Calculated properties

r2SCAN gives NaBS2 in R-3c, No. 167 a strongest infrared line wavenumber of 889 1/cm, an absolute infrared intensity of the most intense band of 1019 km/mol, a total IR intensity of 1525 km/mol and a highest polar longitudinal optical phonon frequency of 946 1/cm.

PBEsol + SOC predicts that Hf2Si in I4/mcm, No. 140 has an intrinsic resistivity at 300 K of 24.0 uOhm cm.

r2SCAN gives VCoAs in Pnma (at 300 K) a lattice component of thermal conductivity (κl) of 16 W/m-K, a kL (no isotope scattering) of 16 W/m-K, a polycrystalline lattice thermal conductivity (100 nm grain size) of 10 W/m-K, a phonon thermal diffusivity of 5.4 mm²/s, a volumetric heat capacity at constant volume of 2.91 MJ/(m³ K) and a heat-capacity-weighted anharmonic linewidth-to-frequency ratio in percent of 0.45.

r2SCAN gives CuK2Cs4Si2O8 in P4_2/mnm, No. 136 a percentage change in lattice constant a for a volume change of 1% of 0.35 and a relative change in cell parameter c (%) for a relative volume change of 1% of 0.29.

HSE06 + SOC predicts that electron carriers in CaBa3Ge2O6 in P-3m1, No. 164 has a thermoelectric power at room temperature and a carrier density of 1e+18 cm⁻³ of -597 μV K⁻¹, a thermoelectric power at room temperature and a carrier density of 1e+19 cm⁻³ of -400 μV K⁻¹, a thermoelectric power at room temperature and a carrier density of 1e+20 cm⁻³ of -218 μV K⁻¹ and a thermoelectric power at room temperature and a carrier density of 1e+21 cm⁻³ of -81 μV K⁻¹.

r2SCAN+rVV10 gives SnZnBa2S5 in Cmc2_1, No. 36 a Sn a-axis RMS displacement at 298 K of 0.096 Å, a root-mean-square displacement of tin atoms along b at 298 K of 0.098 Å, a root-mean-square displacement of tin along the c axis at 298 K of 0.106 Å, a S a-axis RMS displacement at 298 K of 0.100 Å, a root-mean-square displacement of sulfur atoms along b at 298 K of 0.105 Å and a root-mean-square displacement of sulfur along the c axis at 298 K of 0.112 Å.

r2SCAN+U predicts that Mg2CrV3O8 in R-3 (at 300 K) has a frequency ω at which the normalized cumulative κL reaches 50% of 92 1/cm and a frequency ω at which the normalized cumulative κL reaches 90% of 197 1/cm.

r2SCAN gives alpha-Al2O3 a hole Fröhlich polaron binding energy of 619 meV and a Fröhlich binding energy for electrons of 172 meV.